First-principles data

r²SCAN predicts that an O atom (bonded to 1 In and 2 Ga; 2.77 Å from the defect) at an O vacancy holding two H (charge 0; as two H on metals; the missing O was bonded to 1 In, 1 Ga and 1 Zn; nearest metals Ga at 1.8 Å, Zn at 2.2 Å, In at 2.3 Å, Zn at 2.8 Å and Ga at 3.6 Å) in a-InGaZnO₄ (remark: such values missed their lab check; a learned potential made the glass; includes a lasting rearrangement of the glass) has a ¹⁷O NMR quadrupolar coupling parameter C_Q of 4.76 MHz and an asymmetry parameter η of the electric field gradient tensor of 0.36.